Computed values

[r2SCAN+rVV10] ClF3 on Ru(0001)-(1×1)-H with H in fcc hollow sites, coverage 0.99 per nm², intact (remark: not checked against measurements; at best metastable, as a reacted form is lower in r2SCAN+rVV10): energy of adsorption, negative when adsorption is favorable = -0.50 eV
[ωB97M-V//r2SCAN+rVV10] N2O-adsorbed α-cristobalite SiO2 (101) surface, 4.9 single silanol groups/nm², coverage 0.61 per nm², intact (remark: the same calculation in r2SCAN+rVV10 missed its lab check): energy of adsorption, negative when adsorption is favorable = -0.26 eV